Crystal, Space group, System, Theory, Remark, Result, lab value
molybdenum(IV) selenide (MoSe₂), -, two-dimensional crystal, GGA-PBE, -, ionization potential 5.32 eV, -
rhombohedral bismuth iron oxide, No. 161, biaxially strained by +3.6% in the (0001) plane, WC, -, mean electron effective mass 3.14 electron masses, -
WO3, Im-3, +1.8% shear strain between [001] and [110], GGA-PBE, doubtful, mean electron effective mass 0.24 electron masses, "unstrained WO3 (P21/c): electron mass = 0.9 m_e (298 K, approximate value)"
Ru2Co3Si10, R-3m, -, GGA-PBE, -, volume 13.7 Å³ per atom, -